| formula | symmetry | case | measured | theory | remark | result |
|---|---|---|---|---|---|---|
| AlAcSrO₄ | I4mm | - | - | HSE06 | - | calculated Eg^dir 4.873 eV |
| NiRh₂InC | P4/mmm | - | - | SCAN+rVV10 | - | formation enthalpy -0.12 eV per atom |
| NiZrSi₄ | R-3m | - | - | PBEsol | - | second-order elastic constant C33 295.2 GPa; second-order elastic constant C44 97.66 GPa; ν (Hill average) 0.273; longitudinal wave velocity of the polycrystalline aggregate 7.171 km s⁻¹; isotropic aggregate VS 4.007 km s⁻¹; Debye temperature from elastic constants 533.5 K |
| CdTlPCl₆ | P312 | - | - | HSE06 | - | calculated VBM–CBM gap 3.33 eV |
| ZnZr₂N | P6₃/mmc | - | - | PBEsol | - | formation enthalpy -1.06 eV per atom |
| ZnCo₂HfGe₂ | P-3m1 | - | - | PBEsol | without LO-TO splitting | maximum zone-center phonon frequency (no LO-TO splitting) 277 cm⁻¹ |
| PtK₂S₂ | Cmc2₁ | at 1 GPa | - | evGW0@r2SCAN | - | calculated Eg^dir 3.491 eV |
| MgB₂C₂ | Pnnm | at 15 GPa | - | PET-MAD-S 1.6 (machine-learned potential) | - | volume per atom 8.3 A^3/atom |
| AlNbTa | I4mm | - | - | PBEsol | - | density of states within about 0.2 eV of the Fermi energy 1.013 states/eV per atom; average Fermi velocity 2.858 10⁵ m/s; polycrystalline shear modulus in the Voigt-Reuss-Hill approximation 58.42 GPa; E_Hill 156.9 GPa; second-order elastic constant C11 225.9 GPa; second-order elastic constant C12 166.4 GPa |
| Pt₂Mn₃ | P4/mmm | on the lattice of Mn3Ni2 | - | LDA | - | calculated VBM–CBM gap 0.00 eV |
| Cu₅Pd₃ | Cmmm | +2.4% uniaxial strain along [001], other dimensions held | - | r2SCAN | without LO-TO splitting | maximum zone-center phonon frequency (no LO-TO splitting) 231 cm⁻¹ |
| CrTi₄ | I4/m | -1.5% biaxial strain in the (001) plane | - | BLYP | - | density of states within about 0.2 eV of the Fermi energy 1.479 states/eV per atom; energy relative to the unstrained structure 4.636 meV/atom; avg. in-plane stress (+ = tension) -3.031 GPa |
| BaPt2Li4 | I4/mmm | - | - | HSE06 | - | volume per atom 17.6 A^3/atom |
| Zn₂CdMgS₄ | P-42m | +1% biaxial strain in the (001) plane | - | PBEsol | - | energy relative to the unstrained structure 0.891 meV/atom; avg. in-plane stress (+ = tension) 0.663 GPa |
| GaAlP2 | Cm | on the lattice of GaAlAs2 | - | r2SCAN | - | average nearest-neighbor distance ⟨dNN⟩ 2.452 Å; average of the 4 shortest interatomic distances from the P site 2.457 Å |
| SnNbZr | I4/mmm | +3% biaxial strain in the (110) plane, other dimensions held | - | MS0 | - | density of states within about 0.2 eV of the Fermi energy 0.573 states/eV per atom; energy relative to the unstrained structure 36.20 meV/atom; avg. in-plane stress (+ = tension) 8.920 GPa |
| FeCuC5N6O | I4mm | +2.4% biaxial strain in the (001) plane | - | r2SCAN+rVV10 | - | net spin moment 0.07 μ_B/atom |
| AgY₂O₂ | Fmmm | - | - | HISS | - | density of states within about 0.4 eV of the Fermi energy 0.150 states/eV per atom |
| GaTi₂Ge₃ | Amm2 | +0.8% biaxial strain in the (001) plane | - | PBEsol | - | volume per atom 15.7 A^3/atom |
| AlCa₂O₄ | I4/mmm | - | - | SevenNet-0 (machine-learned potential) | - | bulk modulus B 133 GPa |
| PtMoZr₂ | Fm-3m | - | - | r2SCAN | - | electron-phonon resistivity at 300 K 12.8 micro-ohm cm |
| pyrochlore Lu2V2O7 | Fd-3m | +1.2% uniaxial strain along [110] | unstrained Lu2V2O7 (pyrochlore, Fd-3m): saturation moment per atom = 0.169 μB (4.2 K) | HSE06 | - | net spin moment 0.18 μ_B/atom |
| RbKCaSnO4 | P2/m | -1.5% biaxial strain in the (001) plane | - | r2SCAN | without LO-TO splitting | maximum zone-center phonon frequency (no LO-TO splitting) 543 cm⁻¹ |
| L12 TaIr3 | Pm-3m | at 6 GPa | - | rSCAN | - | density of states within about 0.2 eV of the Fermi energy 0.310 states/eV per atom; average Fermi velocity 6.755 10⁵ m/s |